First-principles data

PBE0-D3(BJ)//ωB97X-D3(BJ) run on gas-phase dissociation BH2Ph → BH2 + Ph (remark: not checked against measurements) finished: bond strength (BDE, 0 K) = 5.03 eV
r2SCAN-D4//ωB97X-D3(BJ) run on the gas-phase dissociation BeI2 → BeI + I (remark: not checked against measurements) finished: bond strength (BDE, 0 K) = 3.89 eV